First-principles data

crystal  space group  method  result
Zn3Ni4Sb2O12  C2/c  r2SCAN+U  b-axis hole mass m$_{h}$,b 1.7 m0; m$_{h}$* along a 1.9 m0
CaAgF5  P-1  r2SCAN  effective hole mass along a direction tilted 11° from the normal to the a–b plane 10 m0; hole mass m$_{h}$ at 10 degrees from [1$\bar{1}$0] 25 m0
Na$_{2}$SrMgBi$_{2}$  Pmc2$_{1}$  r2SCAN+rVV10  hole eff. mass (c direction) 0.17 m0; b-axis hole mass m$_{h}$,b 0.88 m0; m$_{h}$* along a 1.1 m0
margarosanite (Ca$_{2}$PbSi$_{3}$O$_{9}$)  -  r2SCAN  hole mass m$_{h}$ at 6 degrees from [1$\bar{1}$0] 2.7 m0; effective mass of holes at 18° to the c-axis 14 m0; hole mass m$_{h}$ at 20 degrees from [11$\bar{1}$] 16 m0
TiBr3  P-1  r2SCAN+U+rVV10  hole mass m$_{h}$ at 7 degrees from [1$\bar{1}$1] 5.7 m0; hole effective mass at 19° from the normal to the bc plane 10 m0; hole mass m$_{h}$ at 18 degrees from [011] 25 m0
Fr5PuO6  C2/m  r2SCAN+rVV10  m*$_{h}$ (∥ [101]) 1.6 m0; b-axis hole mass m$_{h}$,b 1.8 m0; hole mass m$_{h}$ at 3 degrees from [10$\bar{1}$] 3.7 m0
In$_{2}$USnBr$_{8}$  P$\bar{1}$  r2SCAN+U  hole effective mass at 13° from the b axis 1.4 m0; m$_{h}$* (23° from a) 2.7 m0; hole mass m$_{h}$ at 17 degrees from [10$\bar{1}$] 4.0 m0
Ba$_{3}$Ga$_{2}$HfO$_{8}$  P$\bar{3}$m1  r2SCAN  hole effective mass in the ab plane 4.1 m0; hole eff. mass (c direction) 11 m0
BiCuP$_{2}$Se$_{6}$  R$\bar{3}$  r2SCAN+rVV10  hole effective mass in the ab plane 1.2 m0; hole eff. mass (c direction) 1.5 m0
NaPtAtO6  P312  r2SCAN  hole effective mass in the ab plane 2.8 m0; hole eff. mass (c direction) 3.8 m0
K2ZrBr4Cl2  C2/m  r2SCAN+rVV10  b-axis hole mass m$_{h}$,b 0.77 m0; hole eff. mass (c direction) 1.3 m0; m$_{h}$* normal to the bc plane 41 m0
NaTlTcBr$_{6}$  P$\bar{3}$1c  r2SCAN+rVV10  hole effective mass in the ab plane 0.65 m0; hole eff. mass (c direction) 0.70 m0
Cs2LiAsS4  Fddd  r2SCAN+rVV10  m$_{h}$* along a 1.7 m0; b-axis hole mass m$_{h}$,b 2.2 m0; hole eff. mass (c direction) 6.1 m0
BiSCl  Pnma  r2SCAN+rVV10  m$_{h}$* along a 1.2 m0; b-axis hole mass m$_{h}$,b 1.6 m0; hole eff. mass (c direction) 1.7 m0
ZnVO(AsO$_{4}$)  Pnma  r2SCAN  b-axis hole mass m$_{h}$,b 1.8 m0; hole eff. mass (c direction) 49 m0
CuAlSnS$_{4}$  Imma  r2SCAN  hole eff. mass (c direction) 0.82 m0; m$_{h}$* along a 0.83 m0; b-axis hole mass m$_{h}$,b 1.5 m0